Calculated properties

[r²SCAN] amorphous phase of InGaZnO4 (270 K/ps quench), O atom (bonded to 1 In, 1 Ga and 1 Zn; 3.79 Å from the defect) at interstitial H (charge +1; as a hydroxyl; nearest metals Zn at 2.5 Å, In at 2.8 Å, In at 2.8 Å, Ga at 3.0 Å and In at 3.1 Å) (remark: not checked against measurements; a learned potential made the glass; without the cell's charged background, about 0.2 eV higher per unit of positive charge; with the core hole its sign may differ): O 1s BE shift (initial state only) vs. mean O BE of the defect-free film = 0.27 eV, O 1s binding energy shift in the initial-state approximation, relative to the same atom without the defect = 0.24 eV